{"formula": "freestanding Hf₀.₅Zr₀.₅O₂ membrane with (111) faces and 5 cation layers, derived from the centrosymmetric Pbcn polymorph", "case": "indexed on a 4.9 × 5.7 × 5.2 Å cell, Hf and Zr in alternate planes, with 2 × (O replaced by 2 F) on each face per 48 Å² cell", "xc": "r²SCAN+rVV10", "remark": "not checked against measurements", "surface stress along the cell's 7.18 Å edge (positive if tensile) [N/m]": 0.76, "surface stress perpendicular to the cell's 7.18 Å edge (positive if tensile) [N/m]": 0.74, "magnitude of the shear surface stress along the cell's 7.18 Å edge [N/m]": 0.00}